First-principles data

At the PBEsol+D3(BJ) level, a two-dimensional (2D) nanosheet of trigonal AlPSiS (P3m1) (2-layer) (remark: doubtful) shows an ionization energy of 6.0 eV.